Simulation summary

At the r2SCAN level, rhombohedral La3Fe7Ga2 (R-3m) shows an EFG Vzz (Ga) of -6.31 ×10²¹ V/m², a Ga-site field-gradient asymmetry parameter of 0.00, an absolute value of eQV_zz/h at the gallium nucleus of 26.1 MHz and a highest nuclear quadrupole resonance frequency of gallium of 13.0 MHz. At the r2SCAN level, tetragonal ordered YAu2Ga0.5Al1.5 (P-4m2) shows an EFG Vzz (Y) of 3.43 ×10²¹ V/m², an Y-site field-gradient asymmetry parameter of 0.29, an EFG Vzz (Ga) of -1.19 ×10²¹ V/m², a Ga-site field-gradient asymmetry parameter of 0.00, an absolute value of eQV_zz/h at the gallium nucleus of 4.94 MHz and a highest nuclear quadrupole resonance frequency of gallium of 2.47 MHz. According to r2SCAN, orthorhombic ZrPt (Pnma) has an EFG Vzz (Zr) of -5.60 ×10²¹ V/m², a Zr-site field-gradient asymmetry parameter of 0.90, an absolute value of eQV_zz/h at the zirconium nucleus of 23.8 MHz and a highest nuclear quadrupole resonance frequency of zirconium of 6.41 MHz. At the r2SCAN level, cubic V6RhSi (Pm-3) shows an EFG Vzz (V) of -2.46 ×10²¹ V/m², a V-site field-gradient asymmetry parameter of 0.08, an absolute value of eQV_zz/h at the vanadium nucleus of 3.09 MHz, a highest nuclear quadrupole resonance frequency of vanadium of 0.662 MHz, an EFG Vzz (Rh) of 0.00 ×10²¹ V/m² and an EFG Vzz (Si) of 0.00 ×10²¹ V/m². At the r2SCAN level, monoclinic Sr3Au3Sn (C2/m) shows an EFG Vzz (Sn) of 12.8 ×10²¹ V/m² and a Sn-site field-gradient asymmetry parameter of 0.32. At the r2SCAN level, tetragonal YAg6Ge2 (P4/mmm) shows an EFG Vzz (Y) of 3.38 ×10²¹ V/m², an Y-site field-gradient asymmetry parameter of 0.00, an EFG Vzz (Ge) of 5.91 ×10²¹ V/m², a Ge-site field-gradient asymmetry parameter of 0.00, an absolute value of eQV_zz/h at the germanium nucleus of 28.0 MHz and a highest nuclear quadrupole resonance frequency of germanium of 4.67 MHz. According to r2SCAN, tetragonal Ti2WSn (P4/mmm) has an EFG Vzz (Ti) of -6.74 ×10²¹ V/m², a Ti-site field-gradient asymmetry parameter of 0.38, an absolute value of eQV_zz/h at the titanium nucleus of 40.3 MHz, a highest nuclear quadrupole resonance frequency of titanium of 8.50 MHz, an EFG Vzz (W) of -16.8 ×10²¹ V/m² and a W-site field-gradient asymmetry parameter of 0.00. According to r2SCAN, tetragonal Sc2ZrRh5B2 (P4/mbm) has an EFG Vzz (Sc) of 1.04 ×10²¹ V/m², a Sc-site field-gradient asymmetry parameter of 0.35, an absolute value of eQV_zz/h at the scandium nucleus of 5.54 MHz, a highest nuclear quadrupole resonance frequency of scandium of 1.17 MHz, an EFG Vzz (Zr) of 0.83 ×10²¹ V/m² and a Zr-site field-gradient asymmetry parameter of 0.00. According to r2SCAN, monoclinic HfTi2Ni4As4 (Pm) has an EFG Vzz (Hf) of -8.92 ×10²¹ V/m², a Hf-site field-gradient asymmetry parameter of 0.06, an absolute value of eQV_zz/h at the hafnium nucleus of 727 MHz and a highest nuclear quadrupole resonance frequency of hafnium of 156 MHz. At the r2SCAN level, monoclinic Hf2Nb4C3As3 (C2/c) shows an EFG Vzz (Hf) of -4.67 ×10²¹ V/m², a Hf-site field-gradient asymmetry parameter of 0.15, an absolute value of eQV_zz/h at the hafnium nucleus of 381 MHz and a highest nuclear quadrupole resonance frequency of hafnium of 81.4 MHz. According to r2SCAN+rVV10, monoclinic Ag(O2)F2 (C2/m) has an EFG Vzz (F) of 11.1 ×10²¹ V/m² and a F-site field-gradient asymmetry parameter of 0.83. According to r2SCAN, orthorhombic MgFe5Rh6 (Immm) has an EFG Vzz (Mg) of -0.12 ×10²¹ V/m², a Mg-site field-gradient asymmetry parameter of 0.32, an absolute value of eQV_zz/h at the magnesium nucleus of 0.563 MHz and a highest nuclear quadrupole resonance frequency of magnesium of 0.166 MHz. At the r2SCAN+rVV10 level, CuBr3 (P-1) shows an EFG Vzz (Cu) of -10.2 ×10²¹ V/m², a Cu-site field-gradient asymmetry parameter of 0.14, an absolute value of eQV_zz/h at the copper nucleus of 54.0 MHz and a highest nuclear quadrupole resonance frequency of copper of 27.1 MHz. At the r2SCAN level, orthorhombic Ca3Ag2In (Cmmm) shows an EFG Vzz (Ag) of -1.28 ×10²¹ V/m², an Ag-site field-gradient asymmetry parameter of 0.61, an EFG Vzz (In) of 7.64 ×10²¹ V/m², an In-site field-gradient asymmetry parameter of 0.16, an absolute value of eQV_zz/h at the indium nucleus of 143 MHz and a highest nuclear quadrupole resonance frequency of indium of 23.7 MHz. According to r2SCAN, Y2MnB10 (Pbam) has an EFG Vzz (Y) of 1.95 ×10²¹ V/m², an Y-site field-gradient asymmetry parameter of 0.64, an EFG Vzz (Mn) of 4.36 ×10²¹ V/m², a Mn-site field-gradient asymmetry parameter of 0.32, an absolute value of eQV_zz/h at the manganese nucleus of 34.8 MHz and a highest nuclear quadrupole resonance frequency of manganese of 10.2 MHz. At the r2SCAN level, orthorhombic LaMnInS3 (Pnma) shows an EFG Vzz (La) of 6.42 ×10²¹ V/m², a La-site field-gradient asymmetry parameter of 0.72, an absolute value of eQV_zz/h at the lanthanum nucleus of 32.0 MHz, a highest nuclear quadrupole resonance frequency of lanthanum of 6.48 MHz, an EFG Vzz (Mn) of 4.82 ×10²¹ V/m² and a Mn-site field-gradient asymmetry parameter of 0.68. According to r2SCAN, tetragonal CaAu8Al4 (I4/mmm) has an EFG Vzz (Ca) of 2.51 ×10²¹ V/m², a Ca-site field-gradient asymmetry parameter of 0.00, an absolute value of eQV_zz/h at the calcium nucleus of 2.48 MHz, a highest nuclear quadrupole resonance frequency of calcium of 0.531 MHz, an EFG Vzz (Al) of 1.13 ×10²¹ V/m² and an Al-site field-gradient asymmetry parameter of 0.47. At the r2SCAN level, trigonal TlBiCdF6 (P-31c) shows an EFG Vzz (Tl) of 0.69 ×10²¹ V/m², a Tl-site field-gradient asymmetry parameter of 0.00, an EFG Vzz (Bi) of 12.8 ×10²¹ V/m², a Bi-site field-gradient asymmetry parameter of 0.00, an absolute value of eQV_zz/h at the bismuth nucleus of 131 MHz and a highest nuclear quadrupole resonance frequency of bismuth of 21.8 MHz. At the r2SCAN level, rhombohedral Ni3Ga2S2 (R-3m) shows an EFG Vzz (Ni) of 2.87 ×10²¹ V/m², a Ni-site field-gradient asymmetry parameter of 0.08, an absolute value of eQV_zz/h at the nickel nucleus of 11.2 MHz, a highest nuclear quadrupole resonance frequency of nickel of 5.62 MHz, an EFG Vzz (S) of -2.24 ×10²¹ V/m² and a S-site field-gradient asymmetry parameter of 0.00. At the r2SCAN level, orthorhombic CaRh2B2 (Fddd) shows an EFG Vzz (Ca) of 2.62 ×10²¹ V/m², a Ca-site field-gradient asymmetry parameter of 0.01, an absolute value of eQV_zz/h at the calcium nucleus of 2.58 MHz, a highest nuclear quadrupole resonance frequency of calcium of 0.554 MHz, an EFG Vzz (Rh) of 9.40 ×10²¹ V/m² and a Rh-site field-gradient asymmetry parameter of 0.07. At the r2SCAN level, HfZrGe2 (Pmc21) shows an EFG Vzz (Hf) of -4.14 ×10²¹ V/m², a Hf-site field-gradient asymmetry parameter of 0.20, an absolute value of eQV_zz/h at the hafnium nucleus of 337 MHz, a highest nuclear quadrupole resonance frequency of hafnium of 72.0 MHz, an EFG Vzz (Zr) of -1.82 ×10²¹ V/m² and a Zr-site field-gradient asymmetry parameter of 0.33. According to r2SCAN, rhombohedral YCo3H2 (R-3m) has an EFG Vzz (H) of 0.48 ×10²¹ V/m², a H-site field-gradient asymmetry parameter of 0.58, an absolute value of eQV_zz/h at the hydrogen nucleus of 0.033 MHz and a highest nuclear quadrupole resonance frequency of hydrogen of 0.030 MHz. According to r2SCAN, AgHg6F12 (R-3) has an EFG Vzz (Ag) of 8.50 ×10²¹ V/m² and an Ag-site field-gradient asymmetry parameter of 0.00. At the r2SCAN level, hexagonal Ta2Fe3Al (P6_3/mmc) shows an EFG Vzz (Ta) of -4.03 ×10²¹ V/m², a Ta-site field-gradient asymmetry parameter of 0.00, an absolute value of eQV_zz/h at the tantalum nucleus of 309 MHz, a highest nuclear quadrupole resonance frequency of tantalum of 66.3 MHz, an EFG Vzz (Fe) of -3.32 ×10²¹ V/m² and a Fe-site field-gradient asymmetry parameter of 0.07. According to r2SCAN+U, La2CoSnO6 (P21/c) has an EFG Vzz (La) of -12.2 ×10²¹ V/m², a La-site field-gradient asymmetry parameter of 0.15, an absolute value of eQV_zz/h at the lanthanum nucleus of 60.9 MHz, a highest nuclear quadrupole resonance frequency of lanthanum of 13.0 MHz, an EFG Vzz (Co) of 9.87 ×10²¹ V/m² and a Co-site field-gradient asymmetry parameter of 0.29. According to r2SCAN+rVV10, monoclinic C9H16BNS (Cc) has an EFG Vzz (B) of -1.71 ×10²¹ V/m², a B-site field-gradient asymmetry parameter of 0.76, an absolute value of eQV_zz/h at the boron nucleus of 1.68 MHz, a highest nuclear quadrupole resonance frequency of boron of 0.917 MHz, an EFG Vzz (N) of -4.57 ×10²¹ V/m² and a N-site field-gradient asymmetry parameter of 0.03. According to r2SCAN, orthorhombic Y10NiSi5 (Fmm2) has an EFG Vzz (Ni) of 5.24 ×10²¹ V/m², a Ni-site field-gradient asymmetry parameter of 0.14, an absolute value of eQV_zz/h at the nickel nucleus of 20.5 MHz and a highest nuclear quadrupole resonance frequency of nickel of 10.3 MHz. At the r2SCAN level, monoclinic Ir2Ga (P2/m) shows an EFG Vzz (Ga) of -4.14 ×10²¹ V/m², a Ga-site field-gradient asymmetry parameter of 0.32, an absolute value of eQV_zz/h at the gallium nucleus of 17.1 MHz and a highest nuclear quadrupole resonance frequency of gallium of 8.70 MHz. According to r2SCAN+rVV10, cubic ordered Mg0.75Hg0.25Te (P-43m) has an EFG Vzz (Mg) of -0.13 ×10²¹ V/m², a Mg-site field-gradient asymmetry parameter of 0.00, an absolute value of eQV_zz/h at the magnesium nucleus of 0.623 MHz, a highest nuclear quadrupole resonance frequency of magnesium of 0.187 MHz, an EFG Vzz (Hg) of 0.00 ×10²¹ V/m² and an EFG Vzz (Te) of 17.5 ×10²¹ V/m². According to r2SCAN, Mg8Ni2Pd (C2/m) has an EFG Vzz (Ni) of -0.61 ×10²¹ V/m², a Ni-site field-gradient asymmetry parameter of 0.76, an absolute value of eQV_zz/h at the nickel nucleus of 2.41 MHz, a highest nuclear quadrupole resonance frequency of nickel of 1.31 MHz, an EFG Vzz (Pd) of 1.94 ×10²¹ V/m² and a Pd-site field-gradient asymmetry parameter of 0.83. According to r2SCAN, rhombohedral ordered FrMg0.5Zn1.5F6 (R-3m) has an EFG Vzz (Fr) of -0.06 ×10²¹ V/m², a Fr-site field-gradient asymmetry parameter of 0.00, an EFG Vzz (Mg) of 0.22 ×10²¹ V/m², a Mg-site field-gradient asymmetry parameter of 0.00, an absolute value of eQV_zz/h at the magnesium nucleus of 1.08 MHz and a highest nuclear quadrupole resonance frequency of magnesium of 0.324 MHz. At the r2SCAN level, tetragonal MgZr4Pd (P4/mmm) shows an EFG Vzz (Mg) of -0.16 ×10²¹ V/m², a Mg-site field-gradient asymmetry parameter of 0.00, an absolute value of eQV_zz/h at the magnesium nucleus of 0.774 MHz, a highest nuclear quadrupole resonance frequency of magnesium of 0.232 MHz, an EFG Vzz (Pd) of -7.30 ×10²¹ V/m² and a Pd-site field-gradient asymmetry parameter of 0.00.